Calculated properties

(2×2) phase of fcc-site O on Ir(111) at 1/4 ML coverage, surface Ir atom (bonded to 9 Ir, and to O of the adsorbate; 1.2 Å below the adsorbate-free surface's top heavy atom; one of 3 alike) beside intact adsorbed Ti(OMe)4, surface concentration Γ = 0.98 nm⁻² by r2SCAN+rVV10 (remark: a bond of the surface opens) => length of the shortest iridium–iridium bond 2.68 Å, length of the longest iridium–iridium bond 2.75 Å, substrate–adsorbate bond distance d(Ir–O) 2.14 Å